AgAuInPd2 (R3m) by MACE-MPA-0 (machine-learned potential) → heat of formation -0.08 eV/atom
wolframite-type manganese tungstate by WC → effective mass of electrons 1.71 m0
Au4BiIn2Sb (Amm2), uniaxial [010] strain of +1.6% by PBEsol → D(E) averaged from about 0.4 eV below to about 0.4 eV above EF 0.384 states/eV per atom, uniaxial stress (tension positive) 0.544 GPa
Pt2Si2TiZr (P-4m2) by SevenNet-l3i5 (machine-learned potential) → heat of formation -0.98 eV/atom
As3In5P2 (I-4m2), +1.6% equibiaxial strain in (110) by GFN1-xTB (tight binding) → mean atomic volume 27.7 Å^3/atom
magnesium thioaluminate (MgAl2S4) (R-3m) by r2SCAN+D3(BJ) → effective mass of electrons 0.47 m0
PbGe6S2Se5 (C2/m) by PET-MAD-S 1.6 (machine-learned potential) → arithmetic mean of the Voigt and Reuss shear moduli 28.79 GPa, Hill-averaged Young's modulus 69.34 GPa, Poisson's ratio (Hill) 0.204, longitudinal sound velocity vl (polycrystalline) 3.723 km s⁻¹, transverse sound velocity vt of the polycrystalline aggregate 2.270 km s⁻¹, elastic Debye temperature θD 261.0 K
C2Sn3 (I-4m2) by PBEsol → heat of formation 0.92 eV/atom
Cd3PbTe4 (Pm-3m) by SCAN → calculated Eg 0.00 eV
CrNb8 (I4/mmm) by GFN1-xTB (tight binding) → arithmetic mean of the Voigt and Reuss shear moduli 40.84 GPa, Hill-averaged Young's modulus 108.7 GPa, elastic stiffness coefficient c11 146.6 GPa, elastic stiffness coefficient c12 82.75 GPa, elastic stiffness coefficient c13 89.37 GPa, elastic stiffness coefficient c33 145.3 GPa
Ga3Rh4Zr (R-3m) by BEEF-vdW → D(E) averaged from about 0.2 eV below to about 0.2 eV above EF 0.567 states/eV per atom
CdMnAu2 (Fm-3m) by r2SCAN+SOC → magnetic moment 1.10 μ_B/atom